Computed values

[DFT-r2SCAN] Ti₂Ga₃ (110) [P4/m], 4.4 Å thick film: electronic density of states near the Fermi level (within about 0.2 eV) = 1.111 states/eV per atom